Calculated properties

Formula & Symmetry & Case & Theory & Remark & Result \\
\hline
hexagonal GeMn2 & P-62m & - & MACE-MPA-0 (machine-learned potential) & doubtful: it relaxed to a cell whose proportions differ from the given one's by over 8% & volume per atom 13.6 Å3/atom \\
monoclinic Cd5MgSeTe5 & Pm & neutral cadmium monovacancy (site 2 of 5), 24-atom supercell & hybrid DFT (HSE06) & doubtful: a missing or small moment may come from starting with too little spin, or none & computed largest eigenvalue gap in the neighborhood of the Fermi level 1.640 eV; computed electronic gap between occupied and empty levels 0.000 eV \\
hexagonal Cu7Zn2 (10-10) surface & P-62m & 6.0 Å thick layer & DFT (PBEsol) & - & vacuum work function 4.69 eV \\
orthorhombic ClISn & Pnma & neutral tin monovacancy, 24-atom supercell & HSE06@PBE & doubtful & computed largest eigenvalue gap in the neighborhood of the Fermi level 1.682 eV \\